{"compound": "Sc3In2Al3N8", "space_group": "C2/m", "system": "shear strain of +1.12% between the [100] and [010] directions", "method": "PET-OMat-S (machine-learned potential)", "E(ε) − E(0) [meV atom⁻¹]": 0.653, "stress in shear [GPa]": 1.750}
{"compound": "titanium(IV) oxide", "space_group": "P6222", "system": "biaxially strained by -4.5% in the (11-20) plane", "method": "GFN1-xTB (tight binding)", "E(ε) − E(0) [meV atom⁻¹]": 16.79, "mean in-plane stress (negative in compression) [GPa]": -3.388}